Calculated properties

When an O atom (bonded to 2 In and 2 Ga; 2.52 Å from the defect) at an O vacancy holding two H (charge 0; as two H on metals; the missing O was bonded to 1 In and 2 Ga; nearest metals Ga at 2.0 Å, Ga at 2.2 Å, In at 2.7 Å, In at 3.4 Å and In at 3.6 Å) in a-InGaZnO (In:Ga:Zn = 3:1:1) is calculated with LAK on r2SCAN geometries (remark: such values missed their lab check; a learned potential made the glass; the sign means little, as η is near 1), the ¹⁷O QCC (C_Q) is 2.57 MHz.
When an O atom (bonded to 2 In and 1 Ga; 3.97 Å from the defect) at an O vacancy holding one H (charge -1; as H on metal; the missing O was bonded to 2 In and 2 Ga; nearest metals In at 1.8 Å, Ga at 2.0 Å, In at 2.1 Å, Ga at 2.5 Å and Ga at 3.7 Å) in a-In-Ga-O (cation ratio In:Ga = 1:2) is calculated with HSE06 on r2SCAN geometries (remark: such values missed their lab check; a learned potential made the glass; metals trap two of the electrons, and in HSE06 such forms are almost never as stable as charge +1), the ¹⁷O QCC (C_Q) is 4.56 MHz.
We ran r2SCAN+rVV10 on the reaction Ti(NMe2)4 → Ti(NMe2)3* + NMe2* (dissociative adsorption) on clean (100) surface of Cu (A = 1.01 nm² per surface cell) (remark: not checked against measurements) and found that its adsorption energy of the reactant before it reacts (negative values mean binding) is -1.84 eV, its energy of the product relative to the separated reactants is -1.37 eV and its reaction energy for the lowest-energy site found, from separated reactants to product is -1.95 eV.
We ran PBEsol on Y-doped polar orthorhombic Hf0.5Zr0.5O2 (Pca2₁) with Y on 12.5% of cation sites and charge-compensating vacancies on 3.12% of O sites (epitaxially strained to the (001) plane of the polar phase at -2% biaxial strain, in its own lowest-energy orientation, single Hf14Zr14Y4O62 SQS) (remark: not checked against measurements) and found that its relative energy with respect to the ferroelectric Pca2_1 film is -23.4 meV per formula unit.